| formula | space group | theory | remark | energy of mixing from Pt and Ag in the Fm-3m structure [meV/atom] |
|---|---|---|---|---|
| tetragonal PtAg | P4/mmm | GGA-PBEsol | doubtful: the cell and its end members may not have kept one structure | 61.86 |